thermal ALD of HfSi on Si-terminated HfSi(210) (axes b < c < a) from HfCpCl3, then SiHCl3, then H2 (doses: 10 Pa for 2 s then 100 Pa for 10 s then 100 Pa for 10 s, with 5 s purges) was studied in a mean-field microkinetic model on r²SCAN+rVV10//rev-vdW-DF2 (worse than guessing on published processes) (remark: this model missed its lab check; the model has no sink for the precursor's carbon, so any that stays limits growth; some by-products' volatility is assumed; no growth of HfSi, with solid HfC favoured; that may be false, as this functional puts deposition too far uphill), where its net number of Hf atoms deposited per unit area per cycle at 100 °C equals 0.00 atoms/nm² and its net number of Si atoms deposited per unit area per cycle at 100 °C equals 0.00 atoms/nm².